Calculated properties

formula & space group & functional & formation energy [eV atom⁻¹] \\
\hline
MgZnC$_2$N$_4$ & R-3m, No. 166 & PET-OMat-S (machine-learned potential) & -0.40 \\